{"compound": "Pmn21-HfO2 (polar orthorhombic) as a freestanding (100) slab 5 cation layers thick", "system": "pristine surface, indexed using lattice parameters 3.4, 5.1 and 3.8 Å", "method": "r2SCAN+rVV10", "remark": "not checked against measurements", "effective coordination number in cation layer 1 from the surface, averaged over both faces": 4.9, "effective coordination number in cation layer 2 from the surface, averaged over both faces": 6.5, "effective coordination number in cation layer 3 from the surface, averaged over both faces": 6.7}
{"compound": "freestanding (100)-oriented film of θ-phase Al2O3 (C2/m, 6 cation layers thick)", "system": "hkl for a 11.8 × 2.9 × 5.6 Å cell, 2×1 in-plane cell, +2 HF per face per 33 Å²", "method": "r2SCAN+rVV10", "remark": "not checked against measurements", "effective coordination number in cation layer 1 from the surface, averaged over both faces": 4.6, "effective coordination number in cation layer 2 from the surface, averaged over both faces": 4.9, "effective coordination number in cation layer 3 from the surface, averaged over both faces": 4.9}
{"compound": "unsupported 6-cation-layer (100) slab cleaved from ferroelectric o-ZrO2 (Pca21)", "system": "polar axis along c, each face with 2 extra O in peroxide form per 26 Å² surface cell", "method": "r2SCAN+rVV10", "remark": "not checked against measurements", "effective coordination number in cation layer 1 from the surface, averaged over both faces": 6.5, "effective coordination number in cation layer 2 from the surface, averaged over both faces": 6.3, "effective coordination number in cation layer 3 from the surface, averaged over both faces": 6.6}
{"compound": "isolated slab with 8 metal-atom layers built from bulk P42/nmc Hf0.5Zr0.5O2 in the (112) orientation", "system": "indexed using lattice parameters 3.6, 3.6 and 5.2 Å, Hf planes alternating with Zr planes, 1 O-to-NH exchange(s) per 37 Å² on each of the two surfaces", "method": "r2SCAN+rVV10", "remark": "not checked against measurements; it may have no barrier to the lower form; sensitive to the arrangement of H; only metastable", "effective coordination number CN_eff for cation plane 1, starting from the termination with the higher vacuum level": 5.6, "effective coordination number CN_eff for cation plane 2, starting from the termination with the higher vacuum level": 6.1, "effective coordination number CN_eff for cation plane 3, starting from the termination with the higher vacuum level": 7.2, "effective coordination number CN_eff for cation plane 4, starting from the termination with the higher vacuum level": 6.3, "effective coordination number CN_eff for cation plane 5, starting from the termination with the higher vacuum level": 6.6, "effective coordination number CN_eff for cation plane 6, starting from the termination with the higher vacuum level": 6.9}
{"compound": "a free-standing (110) film of 4 cation layers cut from rutile (P42/mnm) SnO2", "system": "in-plane lattice relaxed, with areas as cut, bare", "method": "r2SCAN+rVV10", "remark": "not checked against measurements", "effective coordination number in cation layer 1 from the surface, averaged over both faces": 5.3, "effective coordination number in cation layer 2 from the surface, averaged over both faces": 6.0}
{"compound": "a free-standing (001) film of 6 cation layers cut from β (C2/m) Ga2O3", "system": "indexed on a 12.2 × 3.0 × 5.8 Å cell, 2×1 cell, with 4 H2O taken up on each face per 37 Å² cell", "method": "r2SCAN+rVV10", "remark": "not checked against measurements", "effective coordination number in cation layer 1 from the surface, averaged over both faces": 4.9, "effective coordination number in cation layer 2 from the surface, averaged over both faces": 4.9, "effective coordination number in cation layer 3 from the surface, averaged over both faces": 4.9}
{"compound": "free-standing rock-salt (Fm-3m) MgO(110) slab with 10 cation layers", "system": "2×2 in-plane cell, uptake of 2 HF per face per 50 Å²", "method": "r2SCAN+rVV10", "remark": "not checked against measurements", "effective coordination number in cation layer 1 from the surface, averaged over both faces": 4.5, "effective coordination number in cation layer 2 from the surface, averaged over both faces": 5.9, "effective coordination number in cation layer 3 from the surface, averaged over both faces": 6.0, "effective coordination number in cation layer 4 from the surface, averaged over both faces": 6.0, "effective coordination number in cation layer 5 from the surface, averaged over both faces": 6.0}
{"compound": "free-standing brookite TiO2(210) slab with 2 cation layers", "system": "pristine surface, indexed using lattice parameters 9.2, 5.4 and 5.1 Å", "method": "r2SCAN+rVV10", "remark": "not checked against measurements", "effective coordination number in cation layer 1 from the surface, averaged over both faces": 5.0}
{"compound": "isolated slab of 8 cation layers cleaved from bulk Fm-3m fluorite CeO2 parallel to (110)", "system": "double-sided H2O adsorption, 4 per side per 42 Å² cell", "method": "r2SCAN+rVV10", "remark": "not checked against measurements", "effective coordination number in cation layer 1 from the surface, averaged over both faces": 7.3, "effective coordination number in cation layer 2 from the surface, averaged over both faces": 7.7, "effective coordination number in cation layer 3 from the surface, averaged over both faces": 8.0, "effective coordination number in cation layer 4 from the surface, averaged over both faces": 7.9}